Computed values

Mg3 Se4 Te2 Zn3 (P3m1), Sb_Te center (site 1 of 2), 1 of 6 replaced by GAM (remark: doubtful: the moment doesn't fit the electron count, so bands are partly filled on this k-mesh) => net spin magnetisation per cell 0.555 μ_B, maximum local spin moment 0.101 μ_B
SnGe3Si (R3m) by HSE06 => near-Fermi-level density of states (DOS, window half-width ≈ 0.4 eV) 0.023 states/eV per atom
AsSe2, sheet by r2SCAN+D3(BJ)-ATM => ionization potential (IP) 5.2 eV
Ba2 O4 V1 (I4/mmm) by PBEsol+U+SOC => maximum local spin moment 0.989 μ_B, largest single-atom μ_orb (magnitude) 0.028 μ_B
Pd1 Pt2 Te6(11-20) surface (P-31m), 10.5 Å thick by r2SCAN (remark: doubtful: the cell, or its vacuum, may be too small for this result) => γ_surf 0.5 J m⁻²
Mo1 S8 Ta2 W1 (P3m1), Sb_Ta center (site 1 of 2), 1 of 6 replaced by v2-sregTM => near-Fermi-level density of states (DOS, window half-width ≈ 0.4 eV) 0.297 states/eV per atom
Br2 Cl2 Mn1 (P-1), neutral Hᵢ center, supercell of 30 atoms by HSE06 => theoretical width of the largest electronic gap close to EF 0.915 eV, theoretical E_gap (HOMO-LUMO) 0.915 eV, net spin magnetisation per cell 19 μ_B, maximum local spin moment 3.914 μ_B
Cl1 H2 O2 Yb1(010) surface (P2₁/m), 7.0 Å thick by SOGGA (remark: doubtful: it includes the strain energy of another functional's geometry) => γ_surf 0.6 J m⁻²